1. ordered Ba0.5Sr0.5AlF5 [C2]: DFT (PBEsol) ΔE_f -3.67 eV atom⁻¹
2. Pb7SnS8 [Fm-3m]: MACE-MPA-0 (machine-learned potential) modulus of rigidity (Hill average) 24.74 GPa, E_VRH 63.79 GPa, elastic constant C11 113.8 GPa, elastic constant C12 18.80 GPa, elastic constant C44 15.48 GPa, Poisson's ratio (Hill) 0.289
3. Zr4C2AsO [R-3m]: SevenNet-l3i5 (machine-learned potential) bulk elastic modulus 191 GPa
4. LaSn2TaO6 [Fm-3m]: SCAN+rVV10 calculated E_g^dir 1.496 eV
5. NaLi2AgI4 [Aem2]: r2SCAN meta-GGA ΔE_f -1.24 eV atom⁻¹
6. titanium triselenide [Cmcm], at 1 GPa: HSE06+D3(BJ) (remark: doubtful) calculated E_g^dir 0.620 eV
7. C6H13ClN2 [Cmc21], at 2 GPa: DD-RSH-CAM calculated band gap 8.41 eV
8. URhGa [P-62m]: PET-OMat-S (machine-learned potential) cell volume per atom 18.7 Å^3/atom